Within RPBE ΔSCF on r2SCAN+rVV10 geometries, a C atom (in C3H9Si; bonded to 3 H and Si, and to Ti of the surface) of reacted SiMe3Cl (split into C3H9Si (on Si and Ti) and Cl (on Ti)) on bare C54-TiSi2(001) (coverage 0.64 per nm²) (remark: not checked against measurements; the thin slab distorts; the surface is metastable, as it has a lower form; other products may be lower) is found to have a vacuum-referenced C 1s binding-energy shift (work function of the adsorbate-free surface added) vs. C bonded to 3 H and Si in gas-phase trimethylsilyl chloride of -1.90 eV.
Within RPBE ΔSCF on r2SCAN+rVV10 geometries, a C atom (bonded to 3 C and Pt) of intact adsorbed Pt(MeCp)Me3 on bare Ru(0001) (coverage 0.99 per nm²) (remark: not checked against measurements; partly dissociated, with a bond stretched by over 18%; at best metastable, as a reacted form is lower) is found to have a core-level C 1s binding-energy shift (relative to C bonded to 3 C and Pt in gaseous Pt(MeCp)Me3, after adding the adsorbate-free surface's work function) of -1.13 eV.
Within PBEsol ΔSCF on r2SCAN+rVV10 geometries, a C atom (in a molecule with no bond to the surface; bonded to H, 2 C and Hf; one of 8 alike) of intact adsorbed Hf(MeCp)2Me(OMe) on amorphous SiO₂ surface with OH at an areal density of 4.1 nm⁻² (0.69 nm⁻² coverage) (remark: not checked against measurements; one small patch, and a learned potential made the glass; the surface is metastable, as it has a lower form) is found to have a core-level C 1s binding-energy shift (relative to C bonded to H, 2 C and Hf in gaseous Hf(MeCp)2Me(OMe), 1.41, 1.42 and 2.52 Å from its heavy neighbours) of 0.11 eV.
A C atom (in C8H10O2Ru; bonded to 2 H, C and Ru; one of 2 alike) of reacted tricarbonyl(2,3-dimethylbutadiene)ruthenium (split into C8H10O2Ru (on Al and Ru) and CO (on Ru)) on bare RuAl(110) (coverage 1.00 per nm²) was studied in PBEsol ΔSCF on r2SCAN+rVV10 geometries (remark: not checked against measurements; other products may be lower; a charge-transfer final state, so the main line may lie higher), where its core-level C 1s binding-energy shift (relative to C bonded to 2 H, C and Ru in gaseous Ru(dmbd)(CO)3, after adding the adsorbate-free surface's work function) equals -1.67 eV.